With transition-state theory on rev-vdW-DF2//r²SCAN+rVV10, we obtain for bis(ethylcyclopentadienyl)ruthenium adsorbed on a full inhibitor layer of methoxytrimethylsilane (bound by SiMe3(OMe) → SiC4H11O* + ½ H2; 2.5 per nm²) on bare ruthenium(0001) (1.57 nm² cell) (remark: not checked against measurements; with estimated vibrations) a log10 k_des (k_des in s⁻¹) for desorption of the intact molecule at 150 °C of 12.4.
With transition-state theory on ωB97M-V//r²SCAN+rVV10, we obtain for (2,4-dimethylpentadienyl)(ethylcyclopentadienyl)ruthenium adsorbed on a full inhibitor layer of (dimethylamino)trimethylsilane (bound by SiMe3(NMe2) + H* → SiC3H9* + C2H7N; 2.8 per nm²) on amorphous SiO2 with 4.1 OH per nm² (1.45 nm² cell) (remark: not checked against measurements; one patch of a glass that a learned potential made; the slab has a lower form; with estimated vibrations) a log10 k_des (k_des in s⁻¹) for desorption of the intact molecule at 150 °C of 11.4 and a log10 k_des (k_des in s⁻¹) for desorption of the intact molecule at 250 °C of 12.8.
Calculations on tetrakis(ethylmethylamido)hafnium adsorbed on a full inhibitor layer of butanethiol (bound by BuSH + OH* → C4H9S* + H2O; 3.3 per nm²) on amorphous HfO2 with 6.7 OH per nm² (1.19 nm² cell) with transition-state theory on HSE06-D3(BJ)//r²SCAN+rVV10 (remark: not checked against measurements; one patch of a glass that a learned potential made; with estimated vibrations) yield a log10 k_des (k_des in s⁻¹) for desorption of the intact molecule at 150 °C of 11.1 and a log10 k_des (k_des in s⁻¹) for desorption of the intact molecule at 250 °C of 12.9.
Calculations on Si2Cl6 adsorbed on a full inhibitor layer of butanethiol (bound by BuSH → C4H9S* + ½ H2; 6.1 per nm²), less one molecule per cell, on bare copper(111) (1.48 nm² cell) with transition-state theory on optB88-vdW//r²SCAN+rVV10 (remark: not checked against measurements; with estimated vibrations) yield a log10 k_des (k_des in s⁻¹) for desorption of the intact molecule at 250 °C of 10.4, a log10 k_des (k_des in s⁻¹) for desorption of the intact molecule at 400 °C of 11.9 and a log10 k_des (k_des in s⁻¹) for desorption of the intact molecule at 550 °C of 12.8.
With transition-state theory on ωB97M-V//r²SCAN+rVV10, we obtain for H2 adsorbed on amorphous Si3N4 with 4.3 NH2 and 4.3 NH per nm², carrying the product of Ru(dmbd)(CO)3 → Ru(dmbd)(CO)2* + CO (1.16 nm² cell) (remark: not checked against measurements; one patch of a glass that a learned potential made; the slab has a lower form) a log10 k_des (k_des in s⁻¹) for desorption of the intact molecule at 350 °C of 13.0 and a log10 k_des (k_des in s⁻¹) for desorption of the intact molecule at 450 °C of 13.0.
Calculations on dicarbonyl(methylcyclopentadienyl)(nitrosyl)molybdenum adsorbed on Si(100) (2×1) reconstructed surface with every dimer atom capped by one H (1.18 nm² cell) with transition-state theory on rev-vdW-DF2//r²SCAN+rVV10 (remark: not checked against measurements) yield a log10 k_des (k_des in s⁻¹) for desorption of the intact molecule at 150 °C of 12.7.
With transition-state theory on rev-vdW-DF2//r²SCAN+rVV10, we obtain for H2 adsorbed on a full inhibitor layer of methanesulfonic acid (bound by MeSO3H + OH* → CH3SO3* + H2O; 3.6 per nm²) on amorphous Al2O3 with 7.2 OH per nm² (1.11 nm² cell) (remark: r2SCAN+rVV10 missed its lab check on layers' densities and losses; one patch of a glass that a learned potential made; the reference surface relaxed to a lower form; the slab has a lower form) a log10 k_des (k_des in s⁻¹) for desorption of the intact molecule at 250 °C of 12.9, a log10 k_des (k_des in s⁻¹) for desorption of the intact molecule at 350 °C of 12.9 and a log10 k_des (k_des in s⁻¹) for desorption of the intact molecule at 450 °C of 12.9.
Calculations on HfCl4 adsorbed on a full inhibitor layer of trimethoxy(propyl)silane (bound by Si(nPr)(OMe)3 + H* → SiC5H13O2* + CH4O; 2.3 per nm²) on hydroxylated (-111) surface of monoclinic ZrO2, with 4.5 bridging OH groups per nm² (1.33 nm² cell) with transition-state theory on optB88-vdW//r²SCAN+rVV10 (remark: not checked against measurements; with estimated vibrations) yield a log10 k_des (k_des in s⁻¹) for desorption of the intact molecule at 150 °C of 12.4.
Calculations on (2,4-dimethylpentadienyl)(ethylcyclopentadienyl)ruthenium adsorbed on a full inhibitor layer of butanethiol (bound by BuSH → C4H9S* + ½ H2; 5.6 per nm²) on clean TiN(100) (1.78 nm² cell) with transition-state theory on optB88-vdW//r²SCAN+rVV10 (remark: not checked against measurements; the reference layer relaxed to a lower form; with estimated vibrations) yield a log10 k_des (k_des in s⁻¹) for desorption of the intact molecule at 150 °C of 12.9.
Calculations on bis(ethylbenzene)molybdenum adsorbed on a full inhibitor layer of butanal (bound by butanal → C4H7O* + ½ H2; 5.9 per nm²) on bare molybdenum(110) (1.54 nm² cell) with transition-state theory on r²SCAN+rVV10 (remark: not checked against measurements; with estimated vibrations) yield a log10 k_des (k_des in s⁻¹) for desorption of the intact molecule at 150 °C of 11.8.
Calculations on bis(ethylbenzene)molybdenum adsorbed on a full inhibitor layer of ethanol (bound by EtOH → C2H5O* + ½ H2; 6.7 per nm²) on bare W(110) (1.48 nm² cell) with transition-state theory on rev-vdW-DF2//r²SCAN+rVV10 (remark: not checked against measurements; with estimated vibrations) yield a log10 k_des (k_des in s⁻¹) for desorption of the intact molecule at 150 °C of 12.2.
Calculations on bis(ethylcyclopentadienyl)ruthenium adsorbed on a full inhibitor layer of acetic acid (bound by AcOH + OH* → C2H3O2* + H2O; 5.6 per nm²) on native copper oxide modeled as Cu2O(100) with 5.6 bridging OH nm⁻² (1.43 nm² cell) with transition-state theory on r²SCAN+rVV10 (remark: not checked against measurements; with estimated vibrations) yield a log10 k_des (k_des in s⁻¹) for desorption of the intact molecule at 150 °C of 11.9.